hexagonal BN (space group P63mc) (wurtzite structure, in tension along [2-1-10], other stresses relaxed) was studied in r2SCAN, where its distance between the B-N neighbours that the load stretches most (at 12.5% tensile strain) equals 1.691 Å and its distance between the B-N neighbours that the load stretches most (at 15% tensile strain) equals 1.720 Å.